Computed values

With PBEsol, we obtain for trigonal Cd$_{6}$S$_{5}$Se [P3m1, trigonal] ((10-10) biaxial strain, ε = -0.8%) a hole mass (harmonic mean over directions) of 0.345 m_e, an energy relative to the unstrained cell of 0.908 meV/atom and a mean in-plane stress, positive in tension of -0.632 GPa.

Calculations on cubic Na$_{2}$TaNbO$_{6}$ [Fm-3m, cubic] (uniaxial strain ε = +2% along [110]) with GLLB-SC (remark: doubtful) yield a hole mass (harmonic mean over directions) of 1.832 m_e.

With PBEsol, we obtain for orthorhombic SnSiO$_{4}$ [Pnc2, orthorhombic] a hole mass (harmonic mean over directions) of 1.887 m_e, a shear modulus (Hill average) of 89.89 GPa, a Young's modulus (Hill average) of 237.1 GPa, a Poisson's ratio (Hill average) of 0.319 and a longitudinal speed of sound in a polycrystal of 7.532 km/s.

With PBEsol+D3(BJ), we obtain for rhombohedral MgZnO$_{2}$ [R3m, rhombohedral] ((10-10) biaxial strain, ε = -2.25%) (remark: doubtful) a hole mass (harmonic mean over directions) of 0.717 m_e.

With PBEsol, we obtain for monoclinic ScInO$_{3}$ [C2/m, monoclinic] (constrained to the GaInO$_{3}$ lattice) a hole mass (harmonic mean over directions) of 2.167 m_e.

With PBEsol, we obtain for trigonal LuF$_{3}$ [P-3c1, trigonal] (uniaxial strain ε = +3.6% along [0001]) (remark: doubtful) a hole mass (harmonic mean over directions) of 3.106 m_e and an energy relative to the unstrained cell of 7.865 meV/atom.

Calculations on monoclinic ScGaAl$_{4}$N$_{6}$ [Cm, monoclinic] with rev-vdW-DF2 (remark: doubtful) yield a hole mass (harmonic mean over directions) of 1.171 m_e.

With PBEsol, we obtain for tetragonal Zn$_{2}$SSe [P-4m2, tetragonal] a hole mass (harmonic mean over directions) of 0.267 m_e.